Computed values

rev-vdW-DF2 gives Mo(321) with adsorbed SiCl (remark: some starts fell apart, so it may be short-lived) a shortest bond from adsorbate Si to surface Mo of 2.51 Å and a Si-Cl bond length within the adsorbate of 2.12 Å.